Computed values

formula & system & method & Si-N WBO (bond to leaving group) & IAO charge on the central Si atom [e] & IAO atomic charge on the departing N atom [e] \\
\hline
the second intermediate in the aqueous cleavage of the Si-N bond of Si(NH2)2(OH)-NHSiH3 (a cluster model of silicon nitride) by H2SO4 & 3 further explicit waters, etchant at 1 mol/L, its parts already together, associative path; at this point: adduct & ωB97M-V/SMD//B3LYP-D4 & 0.69 & 1.75 & -1.20 \\